Calculated properties

| formula | symmetry | system | theory | remark | result |
|---|---|---|---|---|---|
| amorphous Si3N4 with 4.3 NH2 and 4.3 NH per nm² | - | band of the N-H stretch of NH bonded to two Si (one mode per cell) at the reacting site before the step N-H* + Hf(NMe2)4 → N-Hf(NMe2)3* + HNMe2, 1.2 nm² cell | r2SCAN+rVV10 | such values missed their lab check in r2SCAN+rVV10; one small patch, and a learned potential made the glass | wave number (harmonic) 3553 1/cm; fundamental frequency in the Morse oscillator model 3394 1/cm; vibrational wavenumber in the harmonic approximation with hydrogen exchanged for deuterium 2599 1/cm |
| In-Ga-Zn oxide (amorphous, 1:4:1 metal atomic ratio) | - | Ga atom (neighbours O at 1.87, 1.88 and 1.90 Å; H at 1.59 Å; nearest metal In at 2.97 Å; 1.54 Å from the defect) at an O vacancy holding one H (charge -1; as H on metal; the missing O was bonded to 3 Ga; nearest metals Ga at 1.5 Å, Ga at 2.1 Å, Ga at 2.4 Å, Ga at 3.7 Å and Ga at 3.8 Å) | LAK ΔSCF on r2SCAN geometries | not checked against measurements; a learned potential made the glass; metals trap two of the electrons, and in HSE06 such forms are almost never as stable as charge +1; without the cell's charged background, about 0.2 eV higher per unit of positive charge | Ga 2p core-level shift (CLS) from the mean Ga binding energy in the pristine film -0.24 eV |
| surface step Al(CH3)3* + RuCl2(CO)3* → Al(CH3)3Cl* + RuCl(CO)3* on the Al/Ru-terminated (110) face of RuAl | - | - | harmonic transition-state theory on r2SCAN+rVV10//rev-vdW-DF2 | the same calculation in rev-vdW-DF2 missed its lab check on barriers; the energy of spin polarization is rev-vdW-DF2's; only an estimate, as no saddle converged; the slab's lower magnetic state isn't used | log10 of the forward rate constant in site⁻¹ s⁻¹ at 200 °C and unit coverages -35.6; log10 of the forward rate constant in site⁻¹ s⁻¹ at 300 °C and unit coverages -27.0; log10 of the forward rate constant in site⁻¹ s⁻¹ at 400 °C and unit coverages -20.9; log10 k_b (s⁻¹ per site, unit coverages) at 300 °C -26.3 |
| ZnO (wurtzite), Cd content 25% of cation sites | - | (0001) film at +1% biaxial strain, one quasi-random Zn36Cd12O48 cell, uniform polarization reversal through the layered hexagonal structure | DFT-r2SCAN | the same calculation in r2SCAN+rVV10 missed its lab check; real films switch at far lower fields | intrinsic coercive field from max. dE/dP along the path, forward switching 21.7 MV/cm; ideal coercive field from the steepest point of the switching energy profile, backward 21.8 MV/cm |
| B_Ni defect 1.4 Å beneath the Al-terminated (100) surface of NiAl | - | B relaxes off the site | r2SCAN+rVV10 on rescaled rev-vdW-DF2 geometries | the same calculation in rev-vdW-DF2 missed its lab check on pure metals; the clean slab may be magnetic | B-for-Ni substitutional energy with μ(B) = E(BH3, gas) − (3/2)E(H2, gas) and μ(Ni) = E(FM bulk Ni) per atom 0.07 eV |
| chlorine-passivated Si0.5Ge0.5(100)-2×1 surface (one Cl on each dimer atom) | - | In atom (in CH3In; bonded to C, and to Cl and Si of the surface) of reacted InMe3 (split into CH3ClIn (with Cl from the slab, on Si) and C2H6 (with no bond to the surface)), coverage 0.82 per nm² | r2SCAN ΔSCF on r2SCAN+rVV10 geometries | its lab check passed, but had no case like this; one random arrangement of the alloy; its calibration, in a metal, may not carry over; other products may be lower | BE(In 3d5/2) relative to E_vac of the surface prior to adsorption (single-line experimental calibration) 450.27 eV |
| wurtzite GaN | P63mc | interstitial Rh, charge -1, atom: Ga with 4 N at 1.93 to 2.01 Å and 1 Rh at 2.49 Å, 2.5 Å from the defect | PBEsol ΔSCF on r2SCAN geometries | such values missed their lab check, which had only other elements | Ga 2p core-level binding energy shift from the defect-free crystal -0.82 eV |
| bare Si(001)-(2×1) surface, biaxial strain +1.5% | - | neutral Pb atom on Si's site, 2.44 nm² cell | r2SCAN+rVV10 | includes a rearrangement of the surface | mean Pb–host bond length in the third atomic layer (under a dimer row) 2.83 Å |
| Cu | Fm-3m | free-standing 0.62 nm thick (111) film, 3 atomic layers, with 9 O atoms/nm² adsorbed in an ordered layer on the top face, 300 K, current along [1-21] | RPBE on rescaled r2SCAN geometries | not checked against measurements; functionals differ widely on its moments | CRTA conductivity divided by the bulk value at identical τ 0.364 |
| MgZn3Se4 | P-43m | Co on Mg's site, an ordered alloy | DFT-HSE06 | this method missed its lab check | only stable charge state 0.00 e |
| CH3OH* dissociation to CH3O* and H* on Rh(211) with 1.7 preadsorbed methylcyclopentadienyl groups per nm² | - | 1.78 nm² cell | harmonic transition-state theory on RPBE//rev-vdW-DF2 | the layer has a lower arrangement that the search missed; any barrier to entering the layer is left out | log10(reaction probability per collision from the gas) at 300 °C, site blocking by the layer ignored -7.2 |
| SiH3Cl adsorbed on a silicon-terminated Mo3Si(110) slab precovered with 17.7 fluorine atoms per nm² | - | 1.35 nm² cell | r2SCAN+rVV10//rev-vdW-DF2 | the same calculation in rev-vdW-DF2 missed its lab check on clean surfaces; the surface itself rearranges; it binds differently on the clean surface | shift in adsorption energy vs. the clean surface (positive if weaker) 1.41 eV |
| gas-phase dissociative electron attachment e⁻ + La(NMe2)2(OH) → La(NMe2)(OH)⁻ + NMe2 | - | - | r2SCAN-D4//ωB97X-D3(BJ) | not checked against measurements | E_th (thermochemical, 0 K) 2.65 eV |
| CMo | P-6m2 | titanium interstitial defect (Ti_i) | PBEsol on r2SCAN geometries | not checked against measurements; it pushes an atom of Mo off its site | Ti defect formation energy (reference: elemental bulk Ti) 6.93 eV |
| corundum (Al2O3) | - | calcium substitutional on aluminum (CaAl), charge +2, spin 3/2, about C3 symmetry, nucleus: O with 4 Al at 1.88 to 2.13 Å and 1 O at 2.14 Å, with the most spin, mean of 3 alike | DFT-HSE06 | the ground state is unsure | smallest-magnitude principal value of the ¹⁷O hyperfine tensor 6.69 MHz; intermediate-magnitude principal value of the ¹⁷O hyperfine tensor 6.75 MHz; ¹⁷O A-tensor eigenvalue of largest magnitude -70.7 MHz; core spin-polarisation contribution to A_iso(¹⁷O) 21.7 MHz |
| oxygen vacancy with 2 incorporated fluorine atoms near the interface of amorphous La2O3 on amorphous HfO2 | - | 0.5 Å into the amorphous HfO2 from interface 1 | DFT-HSE06 | one site in one model; includes a wider rearrangement of the stack; not checked against measurements | E_bind (>0 if bound) with respect to 2 separate F_i at 5.8 Å inside a-HfO2, E_F at the a-La2O3 conduction-band minimum 0.64 eV |
| AsNb | I41md | unsupported (001) film with a thickness of 2.95 nm, made, 20 atomic layers, unlike faces with the top one Nb-terminated, with 8.3 O atoms/nm² adsorbed in an ordered layer on the top face | PBEsol on rescaled r2SCAN geometries | - | Fermi-level DOS normalized per conductor atom 0.187 states/(eV atom) |
| Sn substituting for Al at the Σ5 (310)[001] symmetric tilt grain boundary in θ-CuAl2 | - | 1.1 solute atoms per nm² | r2SCAN + Landauer transport | this method missed its lab check on pure metals' clean boundaries; may include another fault beside the boundary; may not be converged | solute-induced increase in specific grain boundary resistance 0.024 fΩ m²; area-normalized resistance 0.526 fΩ m²; mean probability of electron backscattering at the interface 32.8 %; Landauer conductance per unit cross-sectional area 0.6229 ×10¹⁵ S/m² |
| a parallel bilayer of CdI2-type ZnBr2 on PtSe2 in AbC CaB stacking | - | sites lettered from the bottom, anions in capitals, strained to a common lattice | DFT (LDA) | not checked against measurements | energy difference ΔE from the AbC AbC configuration 56.19 meV per unit cell; interlayer spacing d (between the facing atomic planes) 3.736 Å; electrostatic potential difference (vacuum above minus vacuum below) 107.2 mV |
| interfacial Al in the Ir(111)/N-TaN(0001) coincidence interface (N-terminated TaN, WC structure type) | - | most stable interstitial site, one solute atom per 1.02 nm², matched at 16:13 surface cells, rotated by 13.9°, TaN strained by 2.7% and 2.7% | DFT-r2SCAN | not checked against measurements; an idealized interface, with no sites tried inside the TaN | E_seg relative to a substitutional site in bulk Ir (negative if bound) -0.55 eV |
| product complex of the gas-phase abstraction Al(CH3CH(CH3)O)(CH3)2 + NH2 → Al(CH3CH(CH3)O)(CH2)(CH3) + NH3 | - | doublet | PW6B95-D3(BJ)//ωB97X-D3(BJ) | not checked against measurements | H_rel (298 K, separated reactants as zero) -126.4 kJ/mol |
| In-Ga-Zn oxide (amorphous, 2:1:3 metal atomic ratio) | - | O atom (bonded to 1 In and 3 Zn; 3.35 Å from the defect) at an O vacancy with one H 3.6 Å away (charge -1; as H on metal; the missing O was bonded to 1 In, 2 Ga and 1 Zn; the metals nearest to the vacant site are Ga at 1.3 Å, In at 1.7 Å, Zn at 2.7 Å, Ga at 3.1 Å and Zn at 3.3 Å) | DFT-r2SCAN | not checked against measurements; a learned potential made the glass; metals trap two of the electrons, and in HSE06 such forms are almost never as stable as charge +1; without the cell's charged background, about 0.2 eV higher per unit of positive charge; with the core hole its sign may differ | initial-state O 1s core-level binding energy shift relative to the O average in the defect-free film -0.07 eV; initial-state ΔBE(O 1s) vs. the same atom without the defect 0.38 eV |
| zinc-blende CdTe | F-43m | vacancy of Te, charge +2, atom: Cd with 3 Te at 2.76 Å, 3.6 Å from the defect | DFT-r2SCAN | - | ground-state q_Bader(Cd) 0.57 e; defect-induced change in the Bader charge on cadmium -0.03 e |
| gas-phase ion-pair formation e⁻ + PMe2(NEtMe) → PMe2⁻ + NEtMe⁺ (rearranged) + e⁻ | - | - | B2GP-PLYP-D3(BJ)//ωB97X-D3(BJ) | not checked against measurements | E_th (thermochemical, 0 K) 7.56 eV |
| gaseous SOI2 | - | name: diiodooxosulfur | binary-encounter-Bethe (BEB) theory on G0W0 levels//ωB97X-D3(BJ) | not checked against measurements | total electron ionization cross section at 70 eV 15.3 Å²; total electron ionization cross section at 100 eV 14.3 Å²; total electron ionization cross section at 200 eV 10.8 Å²; total electron ionization cross section at 500 eV 6.08 Å²; total electron ionization cross section at 1000 eV 3.62 Å² |
| gaseous InCl3(AsH3) | - | name: (arsine)trichloroindium | binary-encounter-Bethe (BEB) theory on G0W0 levels//ωB97X-D3(BJ) | not checked against measurements | k_iz (Maxwellian, T_e = 2 eV) 4.2e-16 m³/s; k_iz (Maxwellian, T_e = 3 eV) 3.9e-15 m³/s; k_iz (Maxwellian, T_e = 5 eV) 2.7e-14 m³/s; k_iz (Maxwellian, T_e = 10 eV) 1.4e-13 m³/s |
| CCCH2CH2CH(C)O on Ir(100) | - | - | RPBE//rev-vdW-DF2 | the same calculation in rev-vdW-DF2 missed its lab check | formation energy (gas-phase references: CH4, H2O, H2) 7.76 eV |
| clean Al-adatom AlN(000-1)-(2×2) surface | - | reaction N2H4(g) → N2H3* + H* (dissociative adsorption; N2H3 goes to the Al adatom and H to the N rest atom) at an adatom and the nearest rest atom (bare Al and bare N), 1.00 nm² cell | r2SCAN+rVV10 | - | N-Al bond length of the newly formed bond in the product 1.78 Å; H-N bond length of the newly formed bond in the product 1.02 Å |
| In-Ga-Zn oxide (amorphous, 5:1:3 metal atomic ratio) | - | Zn atom (bonded to 4 O; 3.58 Å from the defect) at an O vacancy holding one H (charge -1; as H on metal; the missing O was bonded to 2 In, 1 Ga and 1 Zn; nearest metals Ga at 1.8 Å, In at 2.1 Å, In at 2.2 Å, Zn at 2.2 Å and In at 3.5 Å) | LAK on r2SCAN geometries | such values missed their lab check; a learned potential made the glass; it may ionize in a larger cell; metals trap two of the electrons, and in HSE06 such forms are almost never as stable as charge +1; the sign means little, as η is near 1 | C_Q (e²qQ/h) of ⁶⁷Zn -23.4 MHz |
| InGaZnO4 quenched into the amorphous state at 3 K ps⁻¹ | - | O atom (neighbours Ga at 1.84 Å (which has 4 O), Ga at 1.86 Å (4 O), In at 2.16 Å (5 O)), defect-free, quenched sample 6, 1 eV broadening, energy scale calibrated to ZnO's measured peak | LAK with a full core hole on r2SCAN geometries | such values missed their lab check; a learned potential made the glass | leading-edge position of the O K-edge XAS at σ_abs = 0.25 Mb 532.44 eV; absorption-weighted mean photon energy ⟨E⟩ at the O K edge from 528 to 548 eV 538.75 eV; location of the 1st of 3 maxima in the O K-edge absorption cross-section 533.9 eV; hν at the 2nd of 3 O K-edge absorption maxima 539.3 eV; O K-edge absorption peak energy (3rd of 3 peaks) 543.3 eV |
| Ti5Si3 | P63/mcm | H trapped at a vacancy of Si, H next to 3 Ti, including the vacancy's formation, H taken from H2 gas, removed Si referred to the pure element | RPBE on rescaled r2SCAN geometries | not checked against measurements | solution energy E_sol excluding zero-point energy 2.97 eV; ZPE-corrected solution energy (ZPE from r2SCAN) 3.03 eV |
| C on Si's site with added H near the interface of nitrided SiO2 on 4H-SiC(11-20) | - | 2.3 Å into the 4H-SiC from interface 1 | DFT-r2SCAN | one site in one model; not checked against measurements | E_b(H) at constant q = -1 (vs. free H atom, E_b > 0 means bound) 3.26 eV; binding energy relative to an isolated H atom with the Fermi level at the conduction band minimum of 4H-SiC (positive = bound) 3.06 eV |